Rb3TiCl6 (R-3) / DFT-PBEsol / formation energy: -1.89 eV/atom
Ta3RuSe8 (Cm), I on the Se site (site 2 of 4), 1-in-16 replacement / DFT-HSE06 (remark: doubtful: a reported test of magnetic order or of stability may not show what is said of it) / electronic DOS in a window of about ±0.4 eV centered on the Fermi energy: 0.186 states/eV per atom
TaNbPd (P4/nmm), (100) slab, d_slab = 8.2 Å / DFT-r2SCAN / work function: 3.85 eV
Hf5Ta2C7 (P-1), neutral Hf-on-Ta antisite defect, 28-atom host supercell / r2SCAN+D3(BJ)-ATM / electronic DOS in a window of about ±0.4 eV centered on the Fermi energy: 0.168 states/eV per atom
In3Ga2PSb4 (Imm2), (100) surface, 8.8 Å film / DFT-r2SCAN / average nearest-neighbor distance ⟨dNN⟩: 2.648 angstrom / slab thickness d between the centres of the outermost atoms: 8.172 angstrom / minimum interatomic distance: 2.336 angstrom
ordered AlP0.2Sb0.8 (I-4), neutral Al vacancy (next to 1 P and 3 Sb), 40-atom simulation cell, with respect to the elemental phases / DFT-HSE06 (remark: doubtful: it includes the strain energy of another functional's geometry) / defect formation energy: 3.73 eV
B19 MoRh (Pmma) / DFT-HSE06 / computed Eg: 0.00 eV [experimental value: MoRh (phase not stated): band gap = 0 eV (a metal, no gap)]
Fe3GaAl (R-3m), (10-11) slab, d_slab = 12.5 Å / PET-OMat-S (machine-learned potential) / specific surface energy: 1.73 J/m²
La2Ir4AlSn3 (P-4m2) / BEEF-vdW / electronic DOS in a window of about ±0.4 eV centered on the Fermi energy: 0.631 states/eV per atom
YRuPO (P4/nmm), neutral O vacancy, 32-atom cell / DFT-PBEsol / electronic DOS in a window of about ±0.4 eV centered on the Fermi energy: 0.281 states/eV per atom
akimotoite (MgSiO3) (R-3), Cu on the Si site, 1-in-8 replacement / DFT-PBEsol / computed largest energy gap near the Fermi level: 4.465 eV / computed ε(lowest unoccupied) − ε(highest occupied): 0.000 eV [experimental value: undoped MgSiO3 (enstatite, Pbca): band gap = 8.8 eV (300 K, normal-incidence specular reflectance)]
Nb4FeP (P4/mcc), Zr on the Nb site, 1-in-16 replacement / r2SCAN+SOC (remark: doubtful: it includes the strain energy of another functional's geometry) / energy of substitution: -0.05 eV
ScHCl (R-3m), neutral Cl vacancy, 24-atom host supercell / vdW-DF3-opt2 / electronic DOS in a window of about ±0.4 eV centered on the Fermi energy: 0.243 states/eV per atom
Cs2SbSnH (P-1), neutral interstitial Sb, 30-atom host supercell / DFT-r2SCAN / total magnetization of the cell: 1 μ_B / largest on-site spin moment: 0.186 μ_B
TiV4Pt5 (P4/mmm), (110) slab, d_slab = 7.6 Å / DFT-HSE06 / electronic DOS in a window of about ±0.2 eV centered on the Fermi energy: 0.822 states/eV per atom
SrAu10Zn2 (P-1), neutral Zn-on-Au antisite defect (site 2 of 6), 26-atom host supercell / HISS / electronic DOS in a window of about ±0.4 eV centered on the Fermi energy: 0.233 states/eV per atom
Mo5Pt4 (I4/mmm), (110) surface, 5.9 Å film / DFT-r2SCAN / electronic DOS in a window of about ±0.2 eV centered on the Fermi energy: 0.845 states/eV per atom
RbNaPb2As2 (Cm) / PET-MAD-S 1.6 (machine-learned potential) / bulk modulus B: 24 GPa
Ti2Pt3Pd3 (P63/mmc), neutral Pt vacancy, 48-atom host supercell / BEEF-vdW / electronic DOS in a window of about ±0.4 eV centered on the Fermi energy: 0.443 states/eV per atom
Ca6Mg2N (Fm-3m), neutral N vacancy, 36-atom host supercell / r2SCAN+D4 / electronic DOS in a window of about ±0.4 eV centered on the Fermi energy: 0.791 states/eV per atom
PtIn4 (P4/nbm) / PET-OMat-S (machine-learned potential) / bulk modulus B: 53 GPa
Ca2BiSbO6 (R-3), S on the O site, with 2.38% sulfur / TASK / computed largest energy gap near the Fermi level: 3.437 eV / computed ε(lowest unoccupied) − ε(highest occupied): 3.437 eV
SrHf3As4 (P63/mmc) / SG4 / electronic DOS in a window of about ±0.4 eV centered on the Fermi energy: 0.360 states/eV per atom
ordered In0.8Ga0.2P (I-4), (100) slab, d_slab = 18.3 Å / optPBE-vdW / ionization potential: 4.73 eV